Computed values

## the reaction CH3OH* + F* → CH3O* + HF* on Ir(211) precovered with 12.8 F per nm², 1.09 nm² cell
harmonic transition-state theory on RPBE//rev-vdW-DF2 results
remark: the layer rearranges into a higher form than its reference, and a lower one may exist
log10 of the forward rate constant in s⁻¹ at 200 °C, per site at unit coverages: -3.1
log10 of the forward rate constant in s⁻¹ at 300 °C, per site at unit coverages: -0.3
log10 of the forward rate constant in s⁻¹ at 400 °C, per site at unit coverages: 1.7

## reaction Ru(CO)2* → Ru(CO)* + CO* on Ru/Si-terminated CsCl-type RuSi(110) precovered with 8.2 SiCl per nm², in-plane cell area 0.97 nm²
harmonic transition-state theory on RPBE//rev-vdW-DF2 results
remark: the surface itself rearranges; the layer rearranges into a higher form than its reference, and a lower one may exist; the layer has a lower arrangement that the search missed; the barrier may be too high, as the path starts above the reactants' lowest state; the search may have missed a lower arrangement of the layer; the layer is metastable; no saddle was found on the path
log10 of the forward rate constant in s⁻¹ at 200 °C: 5.3
log10 of the forward rate constant in s⁻¹ at 300 °C: 6.6
log10 of the forward rate constant in s⁻¹ at 400 °C: 7.6

## step Rh(acac)(CO)2* → Rh(CO)2* + acac* on an Rh(111) slab carrying 3.8 preadsorbed CO per nm², 1.57 nm² cell, acac: acetylacetonate
harmonic transition-state theory on optB88-vdW//rev-vdW-DF2 results
remark: the same calculation in rev-vdW-DF2 missed its lab check on clean surfaces' barriers; may be too fast, as any rise to the separated fragments isn't counted
log10 of the forward rate constant in s⁻¹ at 200 °C: 1.8
log10 of the forward rate constant in s⁻¹ at 300 °C: 3.7
log10 of the forward rate constant in s⁻¹ at 400 °C: 5.1
decadic logarithm of the reactive sticking coefficient at 300 °C in the absence of blocking by the layer: 0.0

## reaction Sc(MeCp)* → Sc(cyclo[C(CH2)CHCHCHCH])* + H* on Sc/Si-terminated ScSi(010) (axes c < a < b)
harmonic transition-state theory on RPBE//rev-vdW-DF2 results
remark: the barrier may be too low, as DFT didn't follow the whole path
log10 of the forward rate constant in s⁻¹ at 200 °C: 6.9
log10 of the forward rate constant in s⁻¹ at 300 °C: 7.8
log10 of the forward rate constant in s⁻¹ at 400 °C: 8.5
common logarithm of the rate constant of the back reaction in s⁻¹ per site, at 300 °C and unit coverages: 5.2

## Ru–ring bond cleavage in adsorbed Ru(cyclo[CCHCHCHCH]) on Ru(10-11), giving Ru* and cyclo[CCHCHCHCH]*
harmonic transition-state theory on RPBE//rev-vdW-DF2 results
remark: an adsorbate's ring lies on the surface, and has nearly left its metal
log10 of the forward rate constant in s⁻¹ at 200 °C: 6.4
log10 of the forward rate constant in s⁻¹ at 300 °C: 7.6
log10 of the forward rate constant in s⁻¹ at 400 °C: 8.4

## NH* → H* + N* on Al-terminated NiAl(100)
harmonic transition-state theory on rev-vdW-DF2 results
remark: this method missed its lab check on barriers
log10 of the forward rate constant in s⁻¹ at 200 °C: -1.8
log10 of the forward rate constant in s⁻¹ at 300 °C: 0.9
log10 of the forward rate constant in s⁻¹ at 400 °C: 2.8
common logarithm of the rate constant of the back reaction in s⁻¹ per site, at 300 °C and unit coverages: -2.9

## Hf(HBr)(NH)Br3* formation from Hf(NH2)Br4* on Hf/N-terminated HfN(100)
harmonic transition-state theory on r²SCAN+rVV10//rev-vdW-DF2 results
remark: the same calculation in rev-vdW-DF2 missed its lab check on barriers
log10 of the forward rate constant in s⁻¹ at 200 °C: -4.7
log10 of the forward rate constant in s⁻¹ at 300 °C: -1.4
log10 of the forward rate constant in s⁻¹ at 400 °C: 1.0
common logarithm of the rate constant of the back reaction in s⁻¹ at 300 °C: 12.4

## reaction Zr(CH3CH(CH2)CH3)F3* + H* → ZrF3* + CH3CH(CH3)CH3* on Al-terminated D023-ZrAl3(110)
harmonic transition-state theory on optB88-vdW//rev-vdW-DF2 results
remark: the same calculation in rev-vdW-DF2 missed its lab check on barriers
log10 of the forward rate constant in s⁻¹ at 200 °C, per site at unit coverages: -0.1
log10 of the forward rate constant in s⁻¹ at 300 °C, per site at unit coverages: 2.4
log10 of the forward rate constant in s⁻¹ at 400 °C, per site at unit coverages: 4.2
common logarithm of the rate constant of the back reaction in s⁻¹ per site, at 300 °C and unit coverages: 3.9

## the reaction SiHCl3* → SiCl3* + H* on Si-terminated Mo3Si(110) precovered with 5.9 I per nm², 1.35 nm² cell
harmonic transition-state theory on rev-vdW-DF2 results
remark: this method missed its lab check on clean surfaces' barriers; the barrier may be too high, as the path starts above the reactants' lowest state; the layer rearranges into a higher form than its reference, and a lower one may exist; may be too fast, as any rise to the separated fragments isn't counted
log10 of the forward rate constant in s⁻¹ at 200 °C: -5.0
log10 of the forward rate constant in s⁻¹ at 300 °C: -2.1
log10 of the forward rate constant in s⁻¹ at 400 °C: -0.1
decadic logarithm of the reactive sticking coefficient at 300 °C in the absence of blocking by the layer: -15.9

## SiH3CH3* → SiH2CH3* + H* on Si-terminated C54-TiSi2(111) with preadsorbed CH3 at 10.3 nm⁻², in-plane cell area 1.36 nm²
harmonic transition-state theory on rev-vdW-DF2 results
remark: this method missed its lab check on clean surfaces' barriers; the surface itself rearranges; the layer rearranges into a lower form than its reference; the layer has a lower arrangement that the search missed; the barrier may be too high, as the path starts above the reactants' lowest state; counts from the reactant's rearranged layer; may include a further rebuilding of the surface
log10 of the forward rate constant in s⁻¹ at 200 °C: -13.1
log10 of the forward rate constant in s⁻¹ at 300 °C: -9.0
log10 of the forward rate constant in s⁻¹ at 400 °C: -6.0

## the reaction SiH2I2* → SiHI2* + H* on Si-terminated tetragonal WSi2(112) precovered with 5.6 I per nm², 1.24 nm² cell
harmonic transition-state theory on RPBE//rev-vdW-DF2 results
remark: the surface itself rearranges; the layer has a lower arrangement that the search missed; the barrier may be too high, as the path starts above the reactants' lowest state; the layer rearranges into a higher form than its reference, and a lower one may exist; may include a further rebuilding of the surface; a lower path, on which other bonds change too, may exist; the reactant is unbound in this method, so this means little
log10 of the forward rate constant in s⁻¹ at 200 °C: -24.1
log10 of the forward rate constant in s⁻¹ at 300 °C: -17.7
log10 of the forward rate constant in s⁻¹ at 400 °C: -13.2

## surface reaction HCOOH_ads → COOH_ads + H_ads on single-crystal Pt(111)
harmonic transition-state theory on r²SCAN+rVV10//rev-vdW-DF2 results
remark: the same calculation in rev-vdW-DF2 missed its lab check on barriers
log10 of the forward rate constant in s⁻¹ at 200 °C: 6.9
log10 of the forward rate constant in s⁻¹ at 300 °C: 8.0
log10 of the forward rate constant in s⁻¹ at 400 °C: 8.7
common logarithm of the rate constant of the back reaction in s⁻¹ per site, at 300 °C and unit coverages: 1.7
reactive sticking coefficient at 300 °C (log10): -1.5